Simulation summary

Q: What does r²SCAN give for MgCdHg$_{3}$S$_{5}$ [R3m, rhombohedral]?
A: The electron effective mass m* is 0.08 m_e.

Task: estimate the r2SCAN+D3(BJ) result for NaLi2AcP2 [P-3m1].
Answer: electron effective mass m* 0.48 m_e